When Zr3Si3N8 [R3] is calculated with SevenNet-l3i5+D3(BJ) (machine-learned potential), the modulus of rigidity (Hill average) is 74.54 GPa, the isotropic Young's modulus in the Voigt–Reuss–Hill (VRH) scheme is 193.0 GPa, the elastic modulus C11 is 263.3 GPa, the elastic modulus C12 is 104.3 GPa, the elastic modulus C13 is 84.39 GPa and the elastic modulus C33 is 339.5 GPa. We ran SevenNet-l3i5 (machine-learned potential) on Sc4In2Al3GaN10 [Cm] and found that its modulus of rigidity (Hill average) is 88.13 GPa, its isotropic Young's modulus in the Voigt–Reuss–Hill (VRH) scheme is 230.9 GPa, its largest normal-mode wavenumber at the simulation cell's Brillouin-zone center is 704.1 cm^-1, its energy relative to the composition-weighted average of Sc2InAl2N5 and Sc2InGa2N5 in their R-3m forms is 2.749 meV/atom, its Poisson's ratio (Voigt–Reuss–Hill average) is 0.310 and its longitudinal sound velocity vl (polycrystalline) is 7.698 km s⁻¹. We ran SevenNet-l3i5 (machine-learned potential) on ScInN2 [C2/m] and found that its modulus of rigidity (Hill average) is 93.01 GPa and its isotropic Young's modulus in the Voigt–Reuss–Hill (VRH) scheme is 237.9 GPa. We ran PET-OMat-S (machine-learned potential) on HgPb3S4 [Pm-3m] and found that its modulus of rigidity (Hill average) is 24.67 GPa, its isotropic Young's modulus in the Voigt–Reuss–Hill (VRH) scheme is 64.37 GPa and its largest normal-mode wavenumber at the simulation cell's Brillouin-zone center is 129.8 cm^-1. When Ti4Pt4SiGe3 [P-43m] is calculated with MACE-MPA-0 (machine-learned potential), the modulus of rigidity (Hill average) is 56.98 GPa, the isotropic Young's modulus in the Voigt–Reuss–Hill (VRH) scheme is 153.4 GPa, the largest normal-mode wavenumber at the simulation cell's Brillouin-zone center is 320.7 cm^-1, the energy relative to the composition-weighted average of TiPtGe and TiPtSi in their F-43m forms is -1.332 meV/atom, the Poisson's ratio (Voigt–Reuss–Hill average) is 0.346 and the longitudinal sound velocity vl (polycrystalline) is 5.050 km s⁻¹. When SiGeO4 [C2221] is calculated with MACE-MPA-0 (machine-learned potential), the modulus of rigidity (Hill average) is 31.10 GPa, the isotropic Young's modulus in the Voigt–Reuss–Hill (VRH) scheme is 57.71 GPa and the energy relative to the composition-weighted average of SiO2 and GeO2 in their P41212 forms is 11.89 meV/atom. When Sn4S3Se5 [Cm] is calculated with PBE+D3, the modulus of rigidity (Hill average) is 18.63 GPa, the isotropic Young's modulus in the Voigt–Reuss–Hill (VRH) scheme is 46.46 GPa and the Poisson's ratio (Voigt–Reuss–Hill average) is 0.247. When Sc2TaNbO8 [Cm] is calculated with MACE-MPA-0+D3(BJ) (machine-learned potential), the modulus of rigidity (Hill average) is 52.44 GPa, the isotropic Young's modulus in the Voigt–Reuss–Hill (VRH) scheme is 141.4 GPa, the largest normal-mode wavenumber at the simulation cell's Brillouin-zone center is 840.2 cm^-1, the Poisson's ratio (Voigt–Reuss–Hill average) is 0.349, the longitudinal sound velocity vl (polycrystalline) is 6.795 km s⁻¹ and the polycrystalline transverse sound velocity is 3.275 km s⁻¹. When In4Sb3As [P-43m] is calculated with PET-OMat-S (machine-learned potential), the modulus of rigidity (Hill average) is 18.73 GPa, the isotropic Young's modulus in the Voigt–Reuss–Hill (VRH) scheme is 48.09 GPa, the energy relative to the composition-weighted average of InAs and InSb in their F-43m forms is 10.79 meV/atom, the Poisson's ratio (Voigt–Reuss–Hill average) is 0.283, the HV (empirical estimate) is 2.829 GPa and the longitudinal sound velocity vl (polycrystalline) is 3.397 km s⁻¹. When RuNiSi [P-62m] is calculated with PET-OMat-S (machine-learned potential), the modulus of rigidity (Hill average) is 64.28 GPa, the isotropic Young's modulus in the Voigt–Reuss–Hill (VRH) scheme is 175.0 GPa, the elastic modulus C11 is 316.7 GPa, the elastic modulus C12 is 225.3 GPa, the elastic modulus C13 is 170.8 GPa and the elastic modulus C33 is 213.3 GPa. We ran PET-OMAD-S (machine-learned potential) on TaNb4N5 [Amm2] and found that its modulus of rigidity (Hill average) is 191.0 GPa, its isotropic Young's modulus in the Voigt–Reuss–Hill (VRH) scheme is 472.6 GPa and its Poisson's ratio (Voigt–Reuss–Hill average) is 0.237. When Mn9AgIr2N3 [P-3m1] is calculated with SevenNet-l3i5 (machine-learned potential), the modulus of rigidity (Hill average) is 54.48 GPa, the isotropic Young's modulus in the Voigt–Reuss–Hill (VRH) scheme is 151.4 GPa, the largest normal-mode wavenumber at the simulation cell's Brillouin-zone center is 728.0 cm^-1, the energy relative to the composition-weighted average of Mn3IrN and Mn3AgN in their Pm-3m forms is -4.064 meV/atom, the Poisson's ratio (Voigt–Reuss–Hill average) is 0.390 and the longitudinal sound velocity vl (polycrystalline) is 5.654 km s⁻¹. When SrCaAsBr [P4/mmm] is calculated with PET-OMAD-S+D3(BJ) (machine-learned potential), the modulus of rigidity (Hill average) is 25.69 GPa, the isotropic Young's modulus in the Voigt–Reuss–Hill (VRH) scheme is 63.23 GPa, the elastic modulus C11 is 66.11 GPa, the elastic modulus C12 is 40.82 GPa, the elastic modulus C13 is 4.08 GPa and the elastic modulus C33 is 123.0 GPa. When VPd3Ni2SiGe2 [Pm] is calculated with SevenNet-l3i5 (machine-learned potential), the modulus of rigidity (Hill average) is 39.75 GPa, the isotropic Young's modulus in the Voigt–Reuss–Hill (VRH) scheme is 110.9 GPa, the largest normal-mode wavenumber at the simulation cell's Brillouin-zone center is 338.1 cm^-1, the energy relative to the composition-weighted average of VPd3Ni2Si3 and VPd3Ni2Ge3 in their Amm2 forms is -3.093 meV/atom, the Poisson's ratio (Voigt–Reuss–Hill average) is 0.395 and the longitudinal sound velocity vl (polycrystalline) is 5.109 km s⁻¹. We ran PET-OMat-S (machine-learned potential) on Mg4Sn2SiGeN8 [P1] and found that its modulus of rigidity (Hill average) is 74.59 GPa, its isotropic Young's modulus in the Voigt–Reuss–Hill (VRH) scheme is 188.7 GPa, its largest normal-mode wavenumber at the simulation cell's Brillouin-zone center is 786.9 cm^-1, its energy relative to the composition-weighted average of Mg2SnGeN4 and Mg2SnSiN4 in their Pc forms is -0.383 meV/atom, its Poisson's ratio (Voigt–Reuss–Hill average) is 0.265 and its longitudinal sound velocity vl (polycrystalline) is 7.263 km s⁻¹. When In4S5Se [C2] is calculated with SevenNet-l3i5 (machine-learned potential), the modulus of rigidity (Hill average) is 17.24 GPa, the isotropic Young's modulus in the Voigt–Reuss–Hill (VRH) scheme is 47.68 GPa, the Poisson's ratio (Voigt–Reuss–Hill average) is 0.383, the longitudinal sound velocity vl (polycrystalline) is 4.294 km s⁻¹, the polycrystalline transverse sound velocity is 1.870 km s⁻¹ and the Debye temperature from elastic constants is 219.4 K.